{"formula": "SrTiN2(001) (P4/nmm) with a La2O3(0001) (P-3m1) overlayer", "xc": "r²SCAN+rVV10 with HSE06 band edges", "ΔEv (La2O3 relative to SrTiN2) [eV]": -2.31, "ΔEc (La2O3 relative to SrTiN2) [eV]": 1.05}